Simulation summary

r2SCAN+rVV10 run on Mo2V2S3Se5 (Pm), Nb substituting for Mo (next to 4 S and 2 Se), 1 in 4 (remark: doubtful: the cells may be in different spin or electronic states, so their differences needn't come from the stated change) finished: density of states within about 0.4 eV of the Fermi level = 0.397 states/eV per atom, net spin moment of the cell = 3.958 μB
r2SCAN+SOC run on rhombohedral Mg-Zr compound Mg₃Zr₂ (R3̄m, No. 166), Cd_Mg center (next to 9 Mg and 3 Zr), Cd doping level: 8.33% finished: density of states within about 0.4 eV of the Fermi level = 0.702 states/eV per atom
PBEsol run on Ti2Nb2Ge7Si (C2), neutral Nb vacancy (next to 8 Ge and 2 Si), 24-atom cell finished: density of states within about 0.4 eV of the Fermi level = 0.377 states/eV per atom
r2SCAN run on orthorhombic strontium rhodium tin antimonide (Sr₂Rh₄Sn₃Sb) (C222, No. 21), Al_Sn center (5-fold site), 1-in-9 replacement finished: density of states within about 0.4 eV of the Fermi level = 0.506 states/eV per atom
LDA run on orthorhombic ordered In₁.₅Ga₁.₅S₄ (Imm2, No. 44) finished: density of states within about 0.4 eV of the Fermi level = 0.280 states/eV per atom
HSE06 run on trigonal zirconium titanium niobium nitride (Zr₄TiNbN₆) (P3m1, No. 156), neutral Nb_Zr center (site 4 of 4), supercell of 48 atoms (remark: doubtful: the cells may differ in a second way, such as a distortion that only some of them made, so their differences needn't come from the stated change) finished: density of states within about 0.4 eV of the Fermi level = 0.292 states/eV per atom
LDA run on orthorhombic Ti-Ir compound TiIr (Cmcm, No. 63) finished: density of states within about 0.4 eV of the Fermi level = 0.816 states/eV per atom
SOGGA run on monoclinic Pd-Cu compound Pd₇Cu₃ (C2/m, No. 12), neutral V_Pd center (site 1 of 4), supercell of 30 atoms finished: density of states within about 0.4 eV of the Fermi level = 1.120 states/eV per atom
r2SCAN run on Sr2IrNi3Sn4 (P-4m2), Co substituting for Ni (4-fold site), 1 in 12 finished: density of states within about 0.4 eV of the Fermi level = 0.572 states/eV per atom
LDA run on Ca4InSb (P4/mmm) finished: density of states within about 0.4 eV of the Fermi level = 0.460 states/eV per atom
r2SCAN run on NbRuPt2 (P4/mmm), Ir substituting for Ru, 1 in 8 finished: density of states within about 0.4 eV of the Fermi level = 0.555 states/eV per atom
r2SCAN run on rhombohedral Pt-Au-Zn compound PtAu₁₁Zn₄ (R3m, No. 160) (remark: doubtful) finished: density of states within about 0.4 eV of the Fermi level = 0.332 states/eV per atom
BEEF-vdW run on VMoSi2Ge2 (Aem2) finished: density of states within about 0.4 eV of the Fermi level = 0.353 states/eV per atom, energy of mixing from VMoGe4 and VMoSi4 in the Cmme structure = 35.92 meV/atom
PBEsol run on Fe6In2Sn3Pb (Imm2) (remark: not the ground state) finished: density of states within about 0.4 eV of the Fermi level = 0.687 states/eV per atom, spin polarisation near the Fermi level = -40.34 %, shear modulus (Hill average) = 62.64 GPa, Young's modulus (Hill average) = 158.0 GPa, highest zone-centre vibration of the computed cell = 266.0 cm⁻¹, largest spin moment on one atom = 1.891 μB
HISS run on hafnium niobium selenide (HfNb₂Se₆), Ta_Nb center in a sheet, 1-in-6 replacement (remark: doubtful: the cells may differ in a second way, such as a distortion that only some of them made, so their differences needn't come from the stated change) finished: density of states within about 0.4 eV of the Fermi level = 0.076 states/eV per atom
LDA run on Sc2BiS (C2/m) finished: density of states within about 0.4 eV of the Fermi level = 0.533 states/eV per atom